{"formula": "Mg3ZnO4 (magnesium zinc oxide)", "sg": "P-43m", "case": "(210) facet, terminated by half a layer of Mg over 2 O", "xc": "DFT (r2SCAN)", "calculated surface band gap [eV]": 2.62}
{"formula": "PtN2S2", "sg": "C2/m", "case": "Vac_Pt", "xc": "r²SCAN+rVV10 with HSE06 band edges", "remark": "further charges may be stable", "(0/+1) defect level above the top of the valence band [eV]": 0.85, "(0/+1) defect level below the bottom of the conduction band [eV]": 1.81, "(-1/0) defect level above the top of the valence band [eV]": 1.98, "(-1/0) defect level below the bottom of the conduction band [eV]": 0.69, "(-2/-1) defect level above the top of the valence band [eV]": 2.41, "(-2/-1) defect level below the bottom of the conduction band [eV]": 0.26}
{"formula": "Bi(HSeO3)(SeO3)", "sg": "Cmc2_1", "case": "(010) facet, terminated by O over H", "xc": "r²SCAN+rVV10", "γ_surf [J m-2]": 0.34}
{"formula": "In2GaF5 (indium gallium fluoride)", "sg": "C2/c", "case": "O_F, site 4e at 0 0.84 0.25", "xc": "r²SCAN+rVV10 with HSE06 band edges", "remark": "further charges may be stable", "(-1/+1) defect level above the top of the valence band [eV]": 0.90, "(-1/+1) defect level below the bottom of the conduction band [eV]": 2.01}
{"formula": "HgZnTe2 (mercury zinc telluride)", "sg": "I-42d", "case": "(110) facet, terminated by Te over HgZn, from the bulk band edges", "xc": "r²SCAN+rVV10", "ionization potential [eV]": 5.20}
{"formula": "C9H10AgNO3", "sg": "P2_1", "case": "(001) facet, terminated by H over H and C", "xc": "r²SCAN+rVV10", "γ_surf [J m-2]": 0.12}
{"formula": "Ca4Bi0.467P1.533O", "sg": "I4/mmm", "case": "chemically disordered alloy", "xc": "r²SCAN+rVV10", "E_form [eV/atom]": -1.87}
{"formula": "ThCr2Si2-type BaRu2As2", "case": "neutral Vac_Ba, Ba-rich", "xc": "DFT (r2SCAN)", "energy of formation [eV]": 3.30}
{"formula": "AgCu2PS4", "sg": "I-42m", "case": "interstitial Cu", "xc": "r²SCAN with HSE06 band edges", "remark": "further charges may be stable", "(-1/+1) defect level above the top of the valence band [eV]": 1.89, "(-1/+1) defect level below the bottom of the conduction band [eV]": 0.64}
{"formula": "α-BaZn2As2", "sg": "Pnma", "case": "Vac_Ba", "xc": "hybrid DFT (HSE06)", "(-1/0) defect level above the top of the valence band [eV]": 0.00, "(-1/0) defect level below the bottom of the conduction band [eV]": 0.78, "(-2/-1) defect level above the top of the valence band [eV]": 0.04, "(-2/-1) defect level below the bottom of the conduction band [eV]": 0.74}
{"formula": "K2AlF5·H2O", "sg": "Cmcm", "case": "Vac_F, site 8e at 0.2 0 0", "xc": "r²SCAN with HSE06 band edges", "unpaired-spin count for q = +1": 0.00, "unpaired-spin count for q = 0": 1, "unpaired-spin count for q = -1": 0.00}
{"formula": "ATO-type AlPO4", "case": "(11-20) facet, terminated by O over AlPO", "xc": "DFT (r2SCAN)", "calculated surface band gap [eV]": 6.30}
{"formula": "Ca3Ga2O6", "sg": "I4/mmm", "case": "Ca migration by the interstitial mechanism, charge: 2, path: the easiest", "xc": "r²SCAN on a learned potential's paths", "activation barrier for hopping [eV]": 0.52}
{"formula": "Rb2Mg5As4 (rubidium magnesium arsenide)", "sg": "Cmcm", "case": "Mg_i, in the growth that favours it most", "xc": "r²SCAN+rVV10 with HSE06 band edges", "formation energy with the Fermi level at midgap [eV]": 1.61}
{"formula": "CaInF5 (calcium indium fluoride)", "sg": "C2/c", "case": "Mg_In", "xc": "r²SCAN with HSE06 band edges", "remark": "further charges may be stable", "unpaired-spin count for q = 0": 1, "unpaired-spin count for q = -1": 0.00}
{"formula": "diamond cubic Si", "sg": "Fd-3m", "case": "Ge on Si's site next to interstitial Co", "xc": "DFT (r2SCAN)", "remark": "at or just beyond a band edge in HSE06", "(0/+1) defect level above the top of the valence band [eV]": 0.55}